compound, symmetry, method, remark, result
Tl3TmSc2Se6, C2/m, HSE06 hybrid DFT, 4f levels left out, computed E_g (direct) 1.78 eV; computed band gap with SOC 1.10 eV; computed lowest direct bandgap including spin-orbit interaction 1.61 eV
HgCd2O3, Imm2, HSE06 hybrid DFT, -, computed E_g (direct) 0.31 eV; computed band gap with SOC 0.25 eV; computed lowest direct bandgap including spin-orbit interaction 0.25 eV
Tl2CdCoF6, R-3m, HSE06 hybrid DFT, -, computed E_g (direct) 3.97 eV; computed band gap with SOC 3.82 eV
C7H15B10CoS2, P-1, HSE06 hybrid DFT, -, computed E_g (direct) 2.68 eV
FeIn2Te4, I-42m, HSE06 hybrid DFT, -, computed E_g (direct) 1.48 eV; computed band gap with SOC 1.48 eV
PbFCl-type terbium oxide chloride, -, HSE06 hybrid DFT, 4f levels left out, computed E_g (direct) 6.42 eV
NpB2O6, C2, HSE06 hybrid DFT, -, computed E_g (direct) 3.66 eV
Rh3SBr7, P3m1, r²SCAN+rVV10, -, computed E_g (direct) 1.19 eV
CuFe2Cl8, C2/m, HSE06 hybrid DFT, -, computed E_g (direct) 2.44 eV
RbAmW2O8, C2/c, HSE06 hybrid DFT, -, computed E_g (direct) 3.50 eV
C6H6N2O4S, P21, HSE06 hybrid DFT, -, computed E_g (direct) 4.17 eV; computed band gap with SOC 4.17 eV
Mn5(AsO4)3Cl, P63/m, HSE06 hybrid DFT, -, computed E_g (direct) 3.49 eV